At the HSE06 hybrid DFT level, S substituting for O (site 3 of 4) in Gd2Mo3O12 (P-421m) (1 in 24) (remark: doubtful: it includes the strain energy of another functional's geometry) shows a substitutional energy of 2.87 eV.

According to BEEF-vdW, a Sn-on-S substitution ($\mathrm{Sn_{S}}$) in Cu$_{3}$AsS$_{4}$ (P$\bar{4}$3m) (1-in-16 replacement) has an electronic density of states near the Fermi level (within about 0.4 eV) of 0.338 states/eV per atom.

According to HISS, a (100) film of YAuCuSi2 (about 10 Å thick) has an E$_{vac}$ − E$_{F}$ of 4.27 eV.

At the DFT (PBEsol) level, a Rh-on-Co substitution ($\mathrm{Rh_{Co}}$) (site 2 of 3) in Ni$_{2}$Pd$_{5}$Co$_{3}$ (P3m1) (11.1% Rh doping) shows a lattice parameter a of 2.652 Å, a unit-cell edge length c of 21.11 Å, a doped-site bond distance d$_{avg}$, averaged over the 12 nearest neighbours of 2.622 Å and a ΔV/V (per-atom volumes) of 0.855 %.

According to HSE06 hybrid DFT, Hf$_{2}$Te$_{3}$ (P2$_{1}$/m) (remark: doubtful: it includes the strain energy of another functional's geometry) has an E$_{form}$ of -0.92 eV atom⁻¹.

According to v2-sregTM, a (001) surface slab of Co$_{3}$Ru$_{2}$ (approximately 13 Å thick, {110} in cubic notation) (remark: doubtful) has an E$_{vac}$ − E$_{F}$ of 4.58 eV.

According to DFT (PBEsol), a neutral N vacancy (site 3 of 5) in Nb5WCN5 (Cm) (36-atom cell, from the pure elements) has a formation enthalpy of 3.00 eV.

At the PET-OMAD-S (machine-learned potential) level, an Al-on-Cu substitution ($\mathrm{Al_{Cu}}$) in chalcopyrite-type CuPN$_{2}$ (1-in-8 replacement) shows a substitutional energy of -0.36 eV.

At the HISS level, the (100) surface of Zn5S4Te (I-4) (8.7 Å film) shows a calculated bandgap of 3.10 eV.

According to rev-vdW-DF2, ZrRuPdGa (I-4m2) has an electronic density of states near the Fermi level (within about 0.4 eV) of 0.350 states/eV per atom.

According to r2SCAN meta-GGA, a (110) surface slab of Zn$_{3}$PtCa (~10 Å thick ({112} of the parent tetragonal lattice), outermost Ca replaced by La) has a calculated bandgap of 0.00 eV.

At the PET-MAD-S 1.6+D3(BJ) (machine-learned potential) level, InAl4As2Sb3 (Cm) shows a bulk modulus B$_{0}$ of 56 GPa.

According to r2SCAN-L, Co$_{8}$W (I4/mmm) has an electronic density of states near the Fermi level (within about 0.4 eV) of 1.191 states/eV per atom, a spin polarisation of the electronic states near the Fermi level of -59.76 % and a maximum spin magnetic moment on a single atom of 1.441 μ_B.

According to HSE06 hybrid DFT, the (100) surface of Pu2Ni2Sn (P4/mbm) (10.5 Å film) (remark: not the ground state; doubtful: it includes the strain energy of another functional's geometry) has a specific surface energy of 1.16 J/m^2.

At the HSE06 hybrid DFT level, WMg$_{3}$O$_{6}$ (R$\bar{3}$) shows a calculated largest gap near E$_{F}$ of 4.918 eV and a calculated HOMO-LUMO gap of 4.918 eV.

At the PET-MAD-S 1.6 (machine-learned potential) level, Al$_{2}$GaPdLa (Imm2) shows an average volume per atom of 20.2 Å3/atom.